O diffusion along the Σ17 (530)[001] symmetric tilt grain boundary in bcc Mo
functional: RPBE
remark: the same calculation in r2SCAN missed its lab check; the path in the bulk is nearly flat, and its top is unsure
activation energy in the easiest direction minus the bulk's: 0.87 eV
activation energy in the easiest direction minus the bulk's, plus the segregation energy: -1.22 eV

S diffusion along the (11-24)[1-100] symmetric tilt grain boundary in hcp Ru
functional: GGA-PBEsol
remark: the same calculation in r2SCAN missed its lab check; may depend on the cell's width
activation energy in the easiest direction minus the bulk's: -1.07 eV
activation energy in the easiest direction minus the bulk's, plus the segregation energy: -3.59 eV

Re diffusion along the Σ5(310)[001] STGB in fcc Ir
functional: GGA-PBEsol
remark: the same calculation in r2SCAN missed its lab check; may depend on the cell's width; not relaxed in its magnetic state
activation energy in the easiest direction minus the bulk's: -2.71 eV
activation energy in the easiest direction minus the bulk's, plus the segregation energy: -2.96 eV

Mg diffusion along the Σ3 (112)[1-10] symmetric tilt grain boundary in fcc Al
functional: GGA-PBEsol
remark: the same calculation in r2SCAN missed its lab check; may depend on the cell's width
activation energy in the easiest direction minus the bulk's: -0.36 eV
activation energy in the easiest direction minus the bulk's, plus the segregation energy: -0.56 eV

grain boundary diffusion of Si along the Σ7 (321)[-111] symmetric tilt boundary in fcc Rh
functional: GGA-PBEsol
remark: the same calculation in r2SCAN missed its lab check; may depend on the cell's width
activation energy in the easiest direction minus the bulk's: -0.99 eV
activation energy in the easiest direction minus the bulk's, plus the segregation energy: -1.88 eV

Au self-diffusion in the Σ5 (210)[001] symmetric tilt GB of fcc Au
functional: GGA-PBEsol
remark: the same calculation in r2SCAN missed its lab check; may depend on the cell's width
activation energy in the easiest direction minus the bulk's: -0.65 eV

Zr diffusion along the Σ13 (320)[001] symmetric tilt grain boundary in fcc Cu
functional: GGA-PBEsol
remark: the same calculation in r2SCAN missed its lab check; may depend on the cell's width
activation energy in the easiest direction minus the bulk's: -0.10 eV
activation energy in the easiest direction minus the bulk's, plus the segregation energy: -1.38 eV